Calculated properties

| crystal | system | functional | remark | frozen-geometry removal energy E_rem of neutral O [eV] |
|---|---|---|---|---|
| monoclinic HfO₂(001) hydroxylated with 7.6 bridging OH/nm² | recoil ejection of O from the surface, O knocked outward at 0° to the surface normal, starting 0.78 Å below the highest atom, 2 O-Hf bonds to the substrate, 1.06 nm² supercell at 0 K | RPBE on r²SCAN geometries | not checked against measurements | 9.03 |